Calculated properties

formula  space group  case  functional  remark  CBM effective mass [m_e]
Sn$_{3}$Pb$_{3}$Se$_{2}$Te$_{4}$  Cm  -  rev-vdW-DF2  doubtful: the gap is so narrow that the bands may be inverted  0.11
C7H13ClN2O5  P21/c  -  rVV10  -  3.55
M-type LuTaO$_{4}$  C2/c  +1% biaxial strain in the (001) plane  PBEsol  doubtful  1.54
Mg$_{2}$RuH$_{6}$  Fm$\bar{3}$m  +2% uniaxial strain along [111], other dimensions held  HSE06  -  0.75
Cs2AuBi  Cmcm  +3% biaxial strain in the (100) plane, other dimensions held  GAM  -  0.19
ZrTiPd$_{2}$Si$_{2}$  R3m  -  PBEsol  -  0.90
PtF$_{4}$  I4$_{1}$md  +0.75% uniaxial strain along [110]  BEEF-vdW  doubtful: the cell may not be fully relaxed  4.23
MnTiF6  Fm-3m  -0.5% biaxial strain in the (111) plane  PBEsol  doubtful  2.51
As$_{2}$S$_{3}$  P2$_{1}$/m  on the lattice of Sb2S3  LDA  doubtful  0.18
Al$_{7}$P$_{5}$Sb$_{2}$  R3m  -  optB88-vdW  -  0.35
KCN  R3m  -  PBEsol  -  0.93
BNH$_{5}$Br  Cmc2$_{1}$  -  HSE06+D3  -  0.98
C$_{10}$H$_{6}$S$_{2}$  P$\bar{1}$  at 0.5 GPa  r2SCAN  -  1.54
MnPdO$_{4}$  C2/m  -  rev-vdW-DF2  doubtful  2.05
InGaSeTe  R3m  -  HSE06+D3(BJ)  -  0.11
beta-Li$_{3}$TaO$_{4}$  -  -2% uniaxial strain along [100]  r2SCAN  doubtful  1.73
LiIO3  P63  +1% uniaxial strain along [0001]  PBEsol  -  0.75
CaGeO3 wollastonite  P-1  +0.8% biaxial strain in the (001) plane  PBEsol  -  0.44
SrAuO$_{2}$  C2/m  -1.5% uniaxial strain along [010], other dimensions held  WC  -  0.43
Lu$_{3}$Ta$_{2}$N$_{5}$O$_{2}$  I4/mmm  -  r2SCAN  -  0.17
Cs$_{4}$Rb$_{4}$ZnHgBi$_{4}$  C2/m  at 1 GPa  HSE06  -  0.24
AgC$_{4}$N$_{3}$  Ima2  at 4 GPa  r2SCAN+D3(BJ)  doubtful  2.77
MgIn$_{2}$SiN$_{4}$  I$\bar{4}$2m  +2.4% biaxial strain in the (001) plane  HSE06  -  0.22
Sn$_{3}$Pb$_{3}$Se$_{5}$Te  P4mm  -  r2SCAN  -  0.69
FeGa$_{3}$  P4$_{2}$/mnm  -  r2SCAN  -  0.95
Pb3H4Br2  P-3m1  -  vdW-DF-cx  -  0.85
CsRbCa2P2  P4mm  -  vdW-DF3-opt1  -  0.26
cubic RbCdF$_{3}$  -  -  HSE06  -  0.44
HgAl$_{4}$As$_{4}$S  R3m  on the lattice of HgGa4As4S  PBEsol  -  0.12
Mg$_{2}$Pb$_{5}$S$_{5}$Se$_{2}$  Cm  -  SCAN  -  0.27
γ-TeO$_{2}$  -  +1% uniaxial strain along [001]  PBEsol  -  0.59
Lu$_{2}$Si$_{2}$O$_{7}$  C2/m  at 3 GPa  mBJ  -  0.53